First-principles data

Compound	Case	Theory	Remark	Result
Sn segregant at the Σ3 (111)[1-10] STGB in bcc Mo	solute concentration at the boundary of 1 atom/0.69 nm²	r²SCAN	this method missed its lab check	segregation energy from a substitutional site in bulk Mo (negative if bound) (most stable site) -1.13 eV
Co at the Mo/TiN coincidence phase boundary, (110) plane of Mo against the Ti-terminated (111) plane of TiN	solute on the most compressed Mo site, one per 0.98 nm², 14:13 cell match, 0.8° rotation, TiN strain 0.2% and -2.7%	r²SCAN	not checked against measurements; an idealized interface, with no sites tried inside the TiN	segregation energy from a substitutional site in bulk Mo (negative if bound) 0.10 eV